Compound & Space group & System & Method & Result \\
\hline
ZrTiSnSe6 & P3m1 & +1% uniaxial strain along [0001] & HSE06+D3 & calculated smallest direct gap 0.924 eV; energy relative to the unstrained cell 0.124 meV/atom; uniaxial stress, positive in tension 0.211 GPa \\
scandium tantalate & I-4m2 & -2.25% uniaxial strain along [001] & HSE06 & calculated smallest direct gap 3.975 eV \\
CsLiCdTe2 & I-4m2 & - & WC & calculated smallest direct gap 1.450 eV \\
bismuth indate & Pna21 & - & HSE06 & calculated smallest direct gap 4.365 eV \\